First-principles data

Ga₅CuSe₈ (space group P4̄2m, no. 111); r2SCAN; DOS effective mass md* of the conduction band 0.16 mₑ; effective density of states for electrons at T = 300 K 1.5e+18 per cm³; E_CB2 − E_CB1 0.60 eV; valence-band hole effective mass 1.4 mₑ; density-of-states mass md* for holes 4.2 mₑ; effective DOS Nv (T = 300 K) 2.2e+20 per cm³
SrPdWO6 (space group P312); r2SCAN; DOS effective mass md* of the conduction band 5.4 mₑ; effective density of states for electrons at T = 300 K 3.2e+20 per cm³; E_CB2 − E_CB1 0.21 eV; valence-band hole effective mass 1.9 mₑ; density-of-states mass md* for holes 2.8 mₑ; effective DOS Nv (T = 300 K) 1.2e+20 per cm³
V₂Zn₂Cu₃CsO₁₀Cl (space group C2, no. 5); r2SCAN; DOS effective mass md* of the conduction band 3.2 mₑ; effective density of states for electrons at T = 300 K 1.4e+20 per cm³; energy distance to the next-lowest conduction band with the same spin orientation 0.07 eV; valence-band hole effective mass 3.1 mₑ; density-of-states mass md* for holes 2.7 mₑ; effective DOS Nv (T = 300 K) 1.1e+20 per cm³
C₁₈H₄CuF₁₀N₂O₄ (space group P1̄, no. 2); r2SCAN+rVV10; DOS effective mass md* of the conduction band 13 mₑ; effective density of states for electrons at T = 300 K 1.2e+21 per cm³; energy distance to the next-lowest conduction band with the same spin orientation 0.29 eV; density-of-states mass md* for holes 11 mₑ; effective DOS Nv (T = 300 K) 9.2e+20 per cm³; separation of the two highest valence bands in the VBM spin channel 0.11 eV
C16H13NO3S2 (space group P21); r2SCAN+rVV10; DOS effective mass md* of the conduction band 12 mₑ; effective density of states for electrons at T = 300 K 1.1e+21 per cm³; E_CB2 − E_CB1 0.00 eV; valence-band hole effective mass 5.3 mₑ; density-of-states mass md* for holes 10 mₑ; effective DOS Nv (T = 300 K) 7.9e+20 per cm³
CoLaB₅O₁₀ (space group P2₁/c, no. 14); r2SCAN+U; DOS effective mass md* of the conduction band 24 mₑ; effective density of states for electrons at T = 300 K 2.9e+21 per cm³; energy distance to the next-lowest conduction band with the same spin orientation 0.00 eV; absolute energy difference between the majority- and minority-spin conduction band edges 1.11 eV; valence-band hole effective mass 26 mₑ; density-of-states mass md* for holes 12 mₑ
Ba2NdMoO6 (space group C2/m); r2SCAN+U; DOS effective mass md* of the conduction band 1.8 mₑ; effective density of states for electrons at T = 300 K 6.2e+19 per cm³; energy distance to the next-lowest conduction band with the same spin orientation 0.18 eV; valence-band hole effective mass 4.8 mₑ; density-of-states mass md* for holes 9.4 mₑ; effective DOS Nv (T = 300 K) 7.3e+20 per cm³
Li3Cu2F7 (space group Cmc21); r2SCAN; DOS effective mass md* of the conduction band 17 mₑ; effective density of states for electrons at T = 300 K 1.7e+21 per cm³; energy distance to the next-lowest conduction band with the same spin orientation 0.00 eV; valence-band hole effective mass 24 mₑ; density-of-states mass md* for holes 23 mₑ; effective DOS Nv (T = 300 K) 2.7e+21 per cm³
Sc₂Se₃O₁₀ (space group P2₁/c, no. 14); r2SCAN; DOS effective mass md* of the conduction band 6.1 mₑ; effective density of states for electrons at T = 300 K 3.8e+20 per cm³; E_CB2 − E_CB1 0.00 eV; valence-band hole effective mass 5.7 mₑ; density-of-states mass md* for holes 7.3 mₑ; effective DOS Nv (T = 300 K) 5e+20 per cm³
Cs3Li2GaMo4O16 (space group I-42d); r2SCAN; DOS effective mass md* of the conduction band 3.4 mₑ; effective density of states for electrons at T = 300 K 1.6e+20 per cm³; E_CB2 − E_CB1 0.01 eV; density-of-states mass md* for holes 27 mₑ; effective DOS Nv (T = 300 K) 3.4e+21 per cm³; valence-band separation Ev1 − Ev2 0.00 eV
Mg₂AgK₃Cl₉ (space group C2/m, no. 12); r2SCAN+rVV10; DOS effective mass md* of the conduction band 1.2 mₑ; effective density of states for electrons at T = 300 K 3.5e+19 per cm³; energy distance to the next-lowest conduction band with the same spin orientation 0.17 eV; valence-band hole effective mass 2.2 mₑ; density-of-states mass md* for holes 4.1 mₑ; effective DOS Nv (T = 300 K) 2.1e+20 per cm³
RbKAgH3 (space group P21/m); r2SCAN; DOS effective mass md* of the conduction band 1.1 mₑ; effective density of states for electrons at T = 300 K 2.9e+19 per cm³; E_CB2 − E_CB1 0.00 eV; valence-band hole effective mass 3.1 mₑ; density-of-states mass md* for holes 5.1 mₑ; effective DOS Nv (T = 300 K) 2.9e+20 per cm³